CdTe in #216, stretched along [111], otherwise unconstrained by DFT-PBEsol (remark: not checked against measurements) => engineering strain at the peak of the tensile stress–strain curve 16.5 %